β-SiC, V_Si center, 3C polytype, charge -1, spin 3/2, about Td symmetry, nucleus: C with 3 Si at 1.83 Å, with the most spin, mean of 4 alike
functional: r2SCAN on HSE06 geometries
remark: in a test radical the isotropic part was over 25% off the all-electron value
isotropic ¹³C hyperfine coupling constant: 59.0 MHz
¹³C anisotropic hyperfine parameter b (A∥ = a + 2b): 17.9 MHz

C (space group Fd-3m), O on C's site next to a vacancy of C, charge -1, spin 3/2, about Cs symmetry, nucleus: C with 4 C at 1.53 to 1.55 Å, 2.35 Å from the atom with the most spin
functional: HSE
remark: the ground state is unsure
isotropic ¹³C hyperfine coupling constant: 12.3 MHz
¹³C anisotropic hyperfine parameter b (A∥ = a + 2b): 1.23 MHz
atomic spin population (Voronoi partitioning): 0.033 electrons
N_s↑ − N_s↓ in the atom's PAW sphere: 0.005 electrons
p-orbital spin population in the atom's PAW sphere: 0.017 electrons